Task: estimate the r²SCAN+rVV10 result for ZrTi3O8 in #21 (uniaxial [010] strain of +0.5%).
Answer: average volume per atom 12.1 Å³ per atom

Q: What does PBEsol give for CaZn2P2 in #164 (+0.75% biaxial strain parallel to (11-20)) (remark: doubtful)?
A: The static relative permittivity is 19.6.

Q: What does PET-OMAD-S (machine-learned potential) give for magnesium nitride chloride in #166 ([11-20]–[1-100] shear strain: +3%)?
A: The energy difference ΔE with respect to the unstrained lattice is 3.251 meV atom⁻¹ and the shearing stress is 2.526 GPa.

Task: estimate the PBEsol result for Ti4NbN5 in R-3m (+0.8% uniaxial strain along [0001]).
Answer: lattice parameter a 2.982 Å, unit cell dimension c 37.27 Å, crystallographic density Dx 6.152 g/cm3, average nearest-neighbor distance 2.112 Å, shortest Nb–X distance (X in the first shell) 2.194 Å and longest Nb–neighbour distance in the first coordination sphere 2.194 Å